[HSEsol+SOC] Ba2Ag [#139], (101) surface, 11.7 Å film: workfunction = 2.36 eV
[HSE06 hybrid DFT] La2IrAg [#166], (11-20) surface, 4.2 Å film: workfunction = 2.99 eV
[HSE06 hybrid DFT] ZrNbMn2 [Fm-3m], (110) surface, 6.5 Å film: workfunction = 4.12 eV
[rMS-RPBEl] ScFeAl2 [P4/mmm], (110) surface, 8.3 Å film: workfunction = 3.63 eV
[HSE06 hybrid DFT] YMnGe [#129], (001) surface, 14.3 Å film (remark: doubtful): workfunction = 2.77 eV
[DFT (PBEsol)] Ir2Co, (110) film, about 9 Å thick ({100} on the underlying cubic axes), with Fe for the outermost Co: workfunction = 5.38 eV
[r2SCAN+SOC] NbSeTe [R3m], sheet, 1 layer (remark: doubtful): workfunction = 5.42 eV
[r2SCAN-L] Co4Al5Si [C2/m], (010) surface, 4.0 Å film: workfunction = 4.54 eV
[r2SCAN+D3(BJ)-ATM+SOC] RhCu5Al6 [Cmmm], (010) surface, 18.9 Å film: workfunction = 4.73 eV
[TM] Cr3Ru [#123], (110) surface, 8.0 Å film (remark: doubtful): workfunction = 4.85 eV
[HSE06 hybrid DFT] InVSe2 [#187], (11-20) surface, 6.6 Å film: workfunction = 4.73 eV
[r2SCAN meta-GGA] ZrTaC2 [#59], (010) surface, 4.6 Å film: workfunction = 3.00 eV